First-principles data

PBE predicts that Ge3SSe2 (P-3m1) has a bulk modulus of 60 GPa.
LDA+U gives monoclinic Cu2InO4Sc (C2/m, #12) a theoretical lowest direct bandgap of 1.780 eV.
PBE gives GeSi5 (Pm) (+1.2% shear strain between [010] and [001]) a theoretical E_g of 0.42 eV.
AM05 gives SnTe2O6 (Pa-3) a V/N of 17.4 Å³/atom.
PBE predicts that monoclinic CoFe2Ni (P2/m, #10) has an electronic density of states near the Fermi level (within about 0.2 eV) of 0.936 states/eV per atom, an average electron speed at the Fermi level of 2.750 10⁵ m/s, a spin polarization P close to the Fermi level of -60.30 % and a largest on-site spin moment of 2.528 μ_B.
LDA gives rhombohedral PbSeSnTe (R3m, #160) (remark: doubtful: it includes the strain energy of another functional's geometry) a formation energy from the elements of -0.35 eV/atom.
PBEsol predicts that delta-Ga3Ni5 has an electronic density of states near the Fermi level (within about 0.2 eV) of 0.471 states/eV per atom.
PBEsol gives monoclinic CaGe4LaPd4 (C2/m, #12) a unit cell dimension a of 10.93 angstrom, a b-axis lattice constant of 4.336 angstrom, a c of 8.647 angstrom, a crystal density of 7.909 g/cm³, an average nearest-neighbor distance ⟨d_NN⟩ of 2.620 angstrom and a lattice parameter β (conventional cell) of 113.5 °.
r2SCAN gives monoclinic Cd5Te6Zn (C2/m, #12) a crystal density of 6.752 g/cm³, an average nearest-neighbor distance ⟨d_NN⟩ of 2.831 angstrom, a unit cell dimension a of 22.32 angstrom, a b-axis lattice constant of 4.282 angstrom, a c of 7.620 angstrom and a lattice parameter β (conventional cell) of 109.8 °.
LDA gives trigonal Li2MgO8P2Pb (P-3, #147) ([11-20] axis strained uniaxially by +1.6%) (remark: doubtful) a CBM effective mass of 0.71 m₀.
LAK predicts that CsCl-type CuZr ([110] axis strained uniaxially by +0.5%) has an electronic density of states near the Fermi level (within about 0.2 eV) of 1.462 states/eV per atom and an average electron speed at the Fermi level of 2.733 10⁵ m/s.
Experiment gives HfO2 (phase not stated) a band gap of 5.8 eV (approximate value). HSE06 predicts that orthorhombic HfO2 (hafnium oxide) (Pca2_1, #29) has a theoretical E_g of 5.99 eV.
PBE gives hexagonal Co4GeIn (P-6m2, #187) a crystal density of 9.045 g/cm³, an average nearest-neighbor distance ⟨d_NN⟩ of 2.428 angstrom, a unit cell dimension a of 4.211 angstrom, a c of 5.059 angstrom and a d_avg (Co site to first-shell neighbours) of 2.602 angstrom.
PBE gives tetragonal Li3PTe4 (I-42m, #121) a unit cell dimension a of 6.547 angstrom, a c of 11.20 angstrom, a crystal density of 3.889 g/cm³ and an average nearest-neighbor distance ⟨d_NN⟩ of 2.606 angstrom.
Experiment gives unstrained CsCl (Pm-3m) a band gap of 8.0 eV. PW91 predicts that alpha-CsCl (Pm-3m) (+0.5% biaxial strain in the (111) plane) has a theoretical E_g of 5.04 eV.
When unstrained MnO (Fm-3m) is measured, the ordered moment is 5 μB (for Mn, neutron diffraction). RPBE+U gives tetragonal MnO (manganese(II) oxide) (P4_2/mmc, #131) (at the lattice parameters of CuO) an electronic density of states near the Fermi level (within about 0.2 eV) of 0.425 states/eV per atom, an average electron speed at the Fermi level of 3.516 10⁵ m/s, a spin polarization P close to the Fermi level of 24.91 % and a largest on-site spin moment of 4.115 μ_B.
PET-OMAD-S (machine-learned potential) gives SiGe (Pmma) a V/N of 21.2 Å³/atom.
WC gives hexagonal FH2La (P6/mmm, #191) a bulk modulus of 58 GPa.
PBE predicts that orthorhombic O4VW (Cmmm, #65) (AFM, alternating (110) planes) has a V/N of 10.8 Å³/atom.
PBE0 predicts that AgFeC2O6 (R-3) (-1% uniaxial strain along [0001]) (remark: not the ground state) has a largest on-site spin moment of 4.122 μ_B.
LDA gives monoclinic ordered Sn0.25Ge0.5Si0.25 (Cm, #8) (Cm configuration, 50% heteroatomic pairs) a formation energy from the elements of 0.07 eV/atom.
GFN1-xTB (tight binding) predicts that Ir7Pt (Cmmm) (-2.4% biaxial strain in the (010) plane) has a V/N of 15.2 Å³/atom.
r2SCAN predicts that trigonal ordered ZnS0.5Se0.5 (P3m1, #156) (ε_biax = +0.75% in the (0001) plane) has a CBM effective mass of 0.17 m₀.
r2SCAN predicts that monoclinic Cr3Li3O8Si (P2, #3) has a largest on-site spin moment of 2.860 μ_B.